1. monolayer phosphorene on As(0001): r²SCAN+rVV10 unrelaxed separation energy per unit area 0.317 J/m², interlayer distance 3.32 Å, work function Φ of the contact 4.40 eV, change in vacuum level upon adsorption of the 2D material 0.150 eV
2. α-V₂C(110)/spinel ZnAl₂S₄(110) interface: r²SCAN+rVV10 (remark: this method failed a lab check: work of separation) ideal work of separation 2.79 J/m²
3. bcc V(100)/monoclinic ZrSe₃(001) interface: r²SCAN+rVV10 d_min (film–substrate) 2.35 Å, interfacial dipole energy -1.03 eV
4. P4/nmm BiOBr(001) on Pm-3m PbTiO3(100): r²SCAN+rVV10 with HSE06 band edges valence band lineup (BiOBr measured from PbTiO₃) -2.24 eV, conduction band lineup (BiOBr measured from PbTiO₃) -2.15 eV
5. cubic MgTe₂(100)/orthorhombic Si₂CN₄(100) interface: r²SCAN+rVV10 ideal work of separation 0.589 J/m², d_min (film–substrate) 2.16 Å, interfacial dipole energy -0.405 eV
6. F-43m NbFeSb(110) on Fd-3m Ge(110), fit 3: r²SCAN+rVV10 ideal work of separation 2.64 J/m², d_min (film–substrate) 2.36 Å, interfacial dipole energy -0.284 eV
7. Cmce Ba5Sb4(100) on Pmn21 Te2SO7(010), fit 2: r²SCAN+rVV10 with HSE06 band edges valence band lineup (Ba₅Sb₄ measured from Te₂SO₇) 3.20 eV, conduction band lineup (Ba₅Sb₄ measured from Te₂SO₇) -0.910 eV
8. rhombohedral Al₂O₃(0001)/orthorhombic SrSi₆N₈(010) interface: r²SCAN+rVV10 ideal work of separation 2.32 J/m², d_min (film–substrate) 1.60 Å, interfacial dipole energy -0.857 eV